VPb2I6 (C2/m, No. 12), using the VSn2I6 cell parameters by rVV10 (remark: without LO-TO splitting) => highest zone-center phonon frequency 180 cm⁻¹
Rb2Zn2AsSb (P-6m2, No. 187) by PET-OMat-S (machine-learned potential) (remark: without LO-TO splitting) => highest zone-center phonon frequency 218 cm⁻¹
ZnCu4S4Te (I-4, No. 82) by MACE-MPA-0 (machine-learned potential) (remark: without LO-TO splitting) => highest zone-center phonon frequency 297 cm⁻¹
PtS2Cl2 (C2/m, No. 12) by vdW-DF-cx (remark: without LO-TO splitting) => highest zone-center phonon frequency 436 cm⁻¹
Sc3CoAl3Si2 (P-62m, No. 189) by PBEsol (remark: without LO-TO splitting) => highest zone-center phonon frequency 389 cm⁻¹
Ti4SiSn (C2/m) by PBEsol (remark: without LO-TO splitting) => highest zone-center phonon frequency 305 cm⁻¹
Ruddlesden-Popper Ba2ZrO4 (I4/mmm), at 12 GPa by r2SCAN+D3(BJ) (remark: without LO-TO splitting) => highest zone-center phonon frequency 621 cm⁻¹
Ta3Mn (P4/mmm, No. 123) by PBEsol (remark: without LO-TO splitting) => highest zone-center phonon frequency 213 cm⁻¹
Tl2LiAgThO4 (Cm) by r²SCAN (remark: without LO-TO splitting) => highest zone-center phonon frequency 669 cm⁻¹
TiRuPdGa (I-4m2, No. 119) by HSE06 (remark: without LO-TO splitting) => highest zone-center phonon frequency 257 cm⁻¹
YGa3 (Pm-3m, No. 221) by PBEsol (remark: without LO-TO splitting) => highest zone-center phonon frequency 212 cm⁻¹
Tl2NiBr5 (I4mm, No. 107) by PBEsol (remark: without LO-TO splitting) => highest zone-center phonon frequency 283 cm⁻¹
Ag2GeTe2S (Cmc2_1, No. 36), pressure: 3 GPa by rev-vdW-DF2 (remark: without LO-TO splitting) => highest zone-center phonon frequency 323 cm⁻¹
K2FeGeTe4 (I-42m), -0.5% uniaxial strain along [001] by SevenNet-l3i5+D3(BJ) (machine-learned potential) (remark: without LO-TO splitting) => highest zone-center phonon frequency 200 cm⁻¹
CdYAl (P6_3/mmc, No. 194) by HSE06 (remark: without LO-TO splitting) => highest zone-center phonon frequency 281 cm⁻¹
Rb4HClBr2 (P2/m, No. 10) by PBEsol (remark: without LO-TO splitting) => highest zone-center phonon frequency 450 cm⁻¹
MgYAu2Cd2 (P-3m1, No. 164), (0001)-plane biaxial strain: +0.5% by HSE06 (remark: without LO-TO splitting) => highest zone-center phonon frequency 229 cm⁻¹
Zr4Mo4Al3Ga (Amm2), +2.4% biaxial strain in the (001) plane, other dimensions held by PET-OMat-S (machine-learned potential) (remark: without LO-TO splitting) => highest zone-center phonon frequency 335 cm⁻¹
HfNbCr4 (F-43m), +1.5% biaxial strain in the (110) plane by PBEsol (remark: without LO-TO splitting) => highest zone-center phonon frequency 385 cm⁻¹
TlMgZnBO3Br2 (R3) by PBEsol (remark: without LO-TO splitting) => highest zone-center phonon frequency 1255 cm⁻¹
Sn2Pb2S2TeSe (Pm, No. 6), +2.4% strain applied along the [100] axis by rVV10 (remark: without LO-TO splitting) => highest zone-center phonon frequency 241 cm⁻¹
Bi4Sb2S3 (P-3m1, No. 164) by HSE06+D3 (remark: without LO-TO splitting) => highest zone-center phonon frequency 231 cm⁻¹
SnCdS2 (C2, No. 5) by PBEsol (remark: without LO-TO splitting) => highest zone-center phonon frequency 261 cm⁻¹
Co2FePd5 (I4/mmm) by r²SCAN (remark: without LO-TO splitting) => highest zone-center phonon frequency 231 cm⁻¹
Mn6SSe2Te3 (Pm, No. 6) by PBEsol (remark: not the ground state; without LO-TO splitting) => highest zone-center phonon frequency 285 cm⁻¹
gallium vanadate (GaVO4) (I4_1/amd, No. 141), pressure: 6 GPa by PBEsol (remark: without LO-TO splitting) => highest zone-center phonon frequency 970 cm⁻¹
Nb3Au2 (I4/mmm, No. 139), +3% strain applied along the [100] axis by PET-OMat-S (machine-learned potential) (remark: without LO-TO splitting) => highest zone-center phonon frequency 231 cm⁻¹
HfZrRe4 (F-43m, No. 216) by HSE06 (remark: without LO-TO splitting) => highest zone-center phonon frequency 253 cm⁻¹
Ag2MnPbTe4 (I-42m, No. 121) by PET-OMat-S (machine-learned potential) (remark: without LO-TO splitting) => highest zone-center phonon frequency 215 cm⁻¹
FePt2Ni (P4/mmm, No. 123), (001)-plane biaxial strain: +0.5% by HSE03 (remark: without LO-TO splitting) => highest zone-center phonon frequency 231 cm⁻¹
RbLi2YCl6 (R-3, No. 148) by HSE06 (remark: without LO-TO splitting) => highest zone-center phonon frequency 314 cm⁻¹
Cs2SF4Cl2 (I4/m), on the lattice of Cs2SeF4Cl2 by PBEsol (remark: without LO-TO splitting) => highest zone-center phonon frequency 480 cm⁻¹